Simulation summary

orthorhombic SrLaInO4 (Pca2_1), substitutional holmium on the lanthanum site, growth conditions giving the lowest defect formation energy / r2SCAN with HSE06 band edges / formation energy for EF in the middle of the band gap 0.46 eV
orthorhombic Ti3Sn7O20 (Cmmm), substitutional niobium on the titanium site, Wyckoff 4l, (x, y, z) = (0, 0.5, 0.3), allowed chemical potentials minimizing the defect's ΔHf / r2SCAN with HSE06 band edges (remark: further charges may be stable) / formation energy for EF in the middle of the band gap -0.88 eV
cubic ZrW2O8 (P2_13), substitutional chlorine on the oxygen site, at (0.48, 0.48, 0.48) on Wyckoff site 4a, growth optimized to form this defect / r2SCAN with HSE06 band edges (remark: further charges may be stable) / formation energy for EF in the middle of the band gap -0.38 eV
HfTi3O8 (P-1), interstitial Ti, in the growth that favours it most / r2SCAN with HSE06 band edges (remark: further charges may be stable) / formation energy for EF in the middle of the band gap -2.25 eV
cubic Bi3Al5O12 (Ia-3d), substitutional silicon on the aluminum site, 24d site (0.38, 0, 0.25), growth conditions most favorable to the defect / r2SCAN with HSE06 band edges / formation energy for EF in the middle of the band gap 0.89 eV
orthorhombic SrTiO3 (Imma), antisite titanium on the strontium sublattice, growth conditions giving the lowest defect formation energy / r2SCAN with HSE06 band edges (remark: further charges may be stable; By its imaginary polar vibration the perfect crystal would distort at 0 K, and these numbers are for the undistorted form) / formation energy for EF in the middle of the band gap -1.21 eV
monoclinic BaAlF5 (P2_1/c), fluorine self-interstitial, growth conditions giving the lowest defect formation energy / r2SCAN with HSE06 band edges / formation energy for EF in the middle of the band gap -0.20 eV
monoclinic In2MoO4(TeO3)2 (P2_1/c), antisite tellurium on the indium sublattice, 4e site at (0.18, 0.74, 0.13), most favorable growth conditions for the defect / r2SCAN+rVV10 with HSE06 band edges (remark: further charges may be stable) / formation energy for EF in the middle of the band gap 0.67 eV
Hf2ON2 (P1), Nb on Hf's site, site 1a at 0.0 0.51 0.5, in the growth that favours it most / r2SCAN with HSE06 band edges (remark: further charges may be stable) / formation energy for EF in the middle of the band gap 0.11 eV
trigonal BaAg2MgV2O8 (P-3), substitutional lanthanum on the barium site, atomic chemical potentials pinned by the products of host decomposition / r2SCAN with HSE06 band edges (remark: further charges may be stable) / formation energy for EF in the middle of the band gap 1.38 eV
orthorhombic In2AlN3 (Cmc2_1), substitutional oxygen on the nitrogen site, 8b site (0.15, 0.18, 0.6), in equilibrium with the compound's decomposition products / r2SCAN with HSE06 band edges (remark: further charges may be stable) / formation energy for EF in the middle of the band gap -0.37 eV
pseudowollastonite-type BaGeO3, substitutional lanthanum on the barium site, 8f site at (0.09, 0.24, 0.5), most favorable growth conditions for the defect / r2SCAN with HSE06 band edges / formation energy for EF in the middle of the band gap -0.36 eV
cuspidine (Ca4Si2O7F2), antisite oxygen on the fluorine sublattice, 4e site at (0.43, 0.51, 0.6), most favorable growth conditions for the defect / r2SCAN with HSE06 band edges / formation energy for EF in the middle of the band gap 0.25 eV
cubic ordered Hg0.75Zn0.25S (P-43m), mercury self-interstitial, growth conditions giving the lowest defect formation energy / r2SCAN+rVV10 with HSE06 band edges (remark: further charges may be stable) / formation energy for EF in the middle of the band gap 0.55 eV
tetragonal Zn2GeSiN4 (I-4), substitutional aluminum on the germanium site, atomic chemical potentials pinned by the products of host decomposition / r2SCAN with HSE06 band edges / formation energy for EF in the middle of the band gap 0.89 eV
baddeleyite-type NbON, substitutional terbium on the niobium site, atomic chemical potentials pinned by the products of host decomposition / r2SCAN with HSE06 band edges / formation energy for EF in the middle of the band gap 5.15 eV
Y3InO6 (R-3), Mg on In's site, site 3a at 0 0 0, in the growth that favours it most / r2SCAN with HSE06 band edges / formation energy for EF in the middle of the band gap 0.20 eV
rhombohedral SrZr4(AsO4)6 (R-3), substitutional niobium on the zirconium site, Wyckoff 6c, x = 0, y = 0, z = 0.36, in the chemical potential limit that most favors the defect / r2SCAN with HSE06 band edges / formation energy for EF in the middle of the band gap 0.29 eV
bixbyite In2O3 (Ia-3), interstitial K, in the growth that favours it most / r2SCAN with HSE06 band edges / formation energy for EF in the middle of the band gap 2.44 eV
orthorhombic MgTa2O6 (Pbcn), substitutional chlorine on the oxygen site, 8d site (0.08, 0.12, 0.59), growth conditions most favorable to the defect / r2SCAN with HSE06 band edges (remark: further charges may be stable) / formation energy for EF in the middle of the band gap 0.68 eV
orthorhombic Bi2O2(SeO4) (Ccce), substitutional vanadium on the bismuth site, atomic chemical potentials pinned by the products of host decomposition / r2SCAN with HSE06 band edges / formation energy for EF in the middle of the band gap 1.64 eV
triclinic La2W2O9, substitutional vanadium on the tungsten site, 2i site, fractional coordinates 0.34, 0.35, 0.8, growth regime where this defect forms most readily / r2SCAN with HSE06 band edges / formation energy for EF in the middle of the band gap 1.06 eV
CaGeO3 garnet, substitutional chlorine on the oxygen site, 16f site at (0.07, 0.33, 0.03), most favorable growth conditions for the defect / r2SCAN with HSE06 band edges / formation energy for EF in the middle of the band gap 1.15 eV
Ca2VO4Cl (Pbcm), Mo on V's site, in the growth that favours it most / r2SCAN with HSE06 band edges (remark: further charges may be stable) / formation energy for EF in the middle of the band gap -0.38 eV
triclinic CaHfTi2O7 (P-1), substitutional niobium on the titanium site, 2i site, fractional coordinates 0.13, 0.88, 0.25, growth regime where this defect forms most readily / r2SCAN with HSE06 band edges / formation energy for EF in the middle of the band gap -1.12 eV
tetragonal ordered Hg0.25Cd0.75Te (P-4m2), substitutional manganese on the cadmium site, 2f site at (0.5, 0.5, 0.25), at the chemical potential limit giving the lowest defect formation energy / r2SCAN+rVV10 with HSE06 band edges / formation energy for EF in the middle of the band gap 0.04 eV
delafossite AgAlO2 (R-3m), Si on Al's site, in equilibrium with the phases into which the crystal would decompose / r2SCAN with HSE06 band edges (remark: further charges may be stable) / formation energy for EF in the middle of the band gap 1.12 eV
monoclinic Zn4O(AsO4)2 (P2_1/c), substitutional chlorine on the oxygen site, 4e site at (0.49, 0.17, 0.01), most favorable growth conditions for the defect / r2SCAN with HSE06 band edges / formation energy for EF in the middle of the band gap -0.24 eV
rhombohedral BiAlO3 (R3c), antisite bismuth on the aluminum sublattice, growth conditions giving the lowest defect formation energy / r2SCAN with HSE06 band edges (remark: further charges may be stable) / formation energy for EF in the middle of the band gap 2.66 eV
BaHfN2 (P4/nmm), Ba on Hf's site, in the growth that favours it most / r2SCAN with HSE06 band edges / formation energy for EF in the middle of the band gap 2.23 eV
monoclinic SrSnV2O8 (C2/c), substitutional antimony on the tin site, growth conditions giving the lowest defect formation energy / r2SCAN with HSE06 band edges (remark: further charges may be stable) / formation energy for EF in the middle of the band gap -0.56 eV
monoclinic As2TeSe2 (C2/m), substitutional manganese on the arsenic site, 4i site, fractional coordinates 0.3, 0, 0.86, growth regime where this defect forms most readily / r2SCAN+rVV10 with HSE06 band edges (remark: further charges may be stable) / formation energy for EF in the middle of the band gap 0.18 eV